According to r2SCAN, Ag5AuIn2 [Pbam] has a lightness in the CIE L*a*b* color space of 92, a CIE a* of 0.00, a CIELAB yellow-blue coordinate b* of 5 and a CIELAB chroma C* of 5.